DFT results

compound & case & theory & remark & result \\
\hline
rutile-phase TiO₂ & (100) film strained 50% of the way to the lattice of RhO2, space group Pnn2 & r2SCAN+rVV10 & not checked against measurements & strain energy relative to the unstrained cell 19.7 meV per formula unit; mean of the two in-plane principal stresses (tension taken as positive) 3.6 GPa; in-plane strain ε_∥ applied via the basal lattice parameter (> 0 for tension) -1.22 %; imposed in-plane lattice strain via the c-axis length (+ = tensile) 2.28 % \\
perovskite-structured LaAlO₃ & (110) film at +2% biaxial strain, space group C2/c & PBEsol & not checked against measurements & strain energy relative to the unstrained cell 49.5 meV per formula unit; mean of the two in-plane principal stresses (tension taken as positive) 7.4 GPa \\
perovskite BaTiO3 & (110) film at -2% biaxial strain, space group Amm2 & PBEsol & not checked against measurements & strain energy relative to the unstrained cell 44.0 meV per formula unit; mean of the two in-plane principal stresses (tension taken as positive) -6.3 GPa \\
rutile TiO2 with 1 Ge for Ti in 8 formula units & (001) film at 0% biaxial strain, space group C2/m & r2SCAN+rVV10 & not checked against measurements & strain energy relative to the unstrained cell 0.0 meV per formula unit; mean of the two in-plane principal stresses (tension taken as positive) 0.0 GPa \\
perovskite-structured SrHfO₃ & (110) film at -2% biaxial strain, space group Pnma & LDA & not checked against measurements & strain energy relative to the unstrained cell 44.3 meV per formula unit; mean of the two in-plane principal stresses (tension taken as positive) -6.3 GPa \\
RP-phase Sr₄Ti₃O₁₀ & (001) film clamped to the lattice of SrVO3, space group Cmce & r2SCAN+rVV10 & not checked against measurements & strain energy relative to the unstrained cell 160.8 meV per formula unit; mean of the two in-plane principal stresses (tension taken as positive) -6.4 GPa; biaxial strain ε (ε > 0 for tension) -1.93 % \\
perovskite (SrTiO₃)_8 containing 4 substitutional Ca at Sr positions & one quasi-random cell, (001) film at +3% biaxial strain, space group Pm & r2SCAN+rVV10 & not checked against measurements; the perovskite cell's tilts and polarity may come from its cation order; for one orientation of the dopants & strain energy relative to the unstrained cell 60.8 meV per formula unit \\
TiO₂:Al (rutile, 2 Al_Ti + 1 V_O in 16 f.u.) & lowest arrangement found, (101) film strained 50% of the way to the lattice of RuO2, space group P1 & PBEsol & not checked against measurements; the rutile cell can't hold a distortion that may lower it; for one orientation of the dopants & strain energy relative to the unstrained cell 2.9 meV per formula unit; mean of the two in-plane principal stresses (tension taken as positive) -1.9 GPa; in-plane strain ε_∥ applied via the basal lattice parameter (> 0 for tension) -1.24 %; imposed in-plane lattice strain via the c-axis length (+ = tensile) 2.74 % \\
anatase TiO2 & (100) film at +2% biaxial strain, space group Imma & PBEsol & not checked against measurements & strain energy relative to the unstrained cell 22.8 meV per formula unit; mean of the two in-plane principal stresses (tension taken as positive) 5.2 GPa \\
perovskite (SrTiO₃)_4 containing 1 substitutional Ba at Sr positions & (001) film clamped to the lattice of SrMoO3, space group Pmm2 & PBEsol & not checked against measurements; for one orientation of the dopants; its symmetry isn't settled & strain energy relative to the unstrained cell 4.5 meV per formula unit; mean of the two in-plane principal stresses (tension taken as positive) 1.6 GPa; biaxial strain ε (ε > 0 for tension) 0.85 % \\
rutile TiO2 & (111) film strained 50% of the way to the lattice of WO2, space group C2/c & r2SCAN+rVV10 & not checked against measurements & strain energy relative to the unstrained cell 31.7 meV per formula unit; mean of the two in-plane principal stresses (tension taken as positive) 5.5 GPa; in-plane strain ε_∥ applied via the basal lattice parameter (> 0 for tension) 3.31 %; imposed in-plane lattice strain via the c-axis length (+ = tensile) -3.03 % \\
perovskite (SrTiO₃)_4 containing 1 substitutional Hf at Ti positions & (111) film at +2% biaxial strain, space group P1 & PBEsol & not checked against measurements; for one orientation of the dopants & strain energy relative to the unstrained cell 43.5 meV per formula unit; mean of the two in-plane principal stresses (tension taken as positive) 5.6 GPa \\
perovskite SrZrO3 & (001) film at +1% biaxial strain, space group Pnma & PBEsol & not checked against measurements & strain energy relative to the unstrained cell 12.7 meV per formula unit; mean of the two in-plane principal stresses (tension taken as positive) 2.9 GPa \\
TiO₂:Y (rutile, 2 Y_Ti + 1 V_O in 8 f.u.) & lowest arrangement found, (110) film clamped to the lattice of SnO2, space group Imm2 & PBEsol & not checked against measurements; for one orientation of the dopants & strain energy relative to the unstrained cell 29.0 meV per formula unit; mean of the two in-plane principal stresses (tension taken as positive) 6.5 GPa; in-plane strain ε_∥ applied via the basal lattice parameter (> 0 for tension) 0.45 %; imposed in-plane lattice strain via the c-axis length (+ = tensile) 2.93 % \\
Be-doped rock-salt MgO (2 Be replacing Mg in 16 formula units) & one quasi-random cell, (111) film clamped to the lattice of NbN, space group P1 & LDA & not checked against measurements & strain energy relative to the unstrained cell 99.3 meV per formula unit; mean of the two in-plane principal stresses (tension taken as positive) 15.2 GPa; biaxial strain ε (ε > 0 for tension) 5.32 % \\
perovskite-structured PbTiO₃ & (001) film at +3% biaxial strain, space group Pmc21 & PBEsol & not checked against measurements; functionals give different space groups & strain energy relative to the unstrained cell 79.8 meV per formula unit; mean of the two in-plane principal stresses (tension taken as positive) 2.9 GPa \\